monoclinic Ti3ZrHf2N6 (C2/m, No. 12) (uniaxial ε_[100] = +1.6%, ε⊥ = 0) was studied in DFT (PBEsol), where its lowest zone-center optical phonon frequency (negative if imaginary) equals 87.52 cm^-1.
Within DFT (PBEsol), tetragonal Ag3BaSi (I4mm, No. 107) is found to have a lowest zone-center optical phonon frequency (negative if imaginary) of 23.23 cm^-1.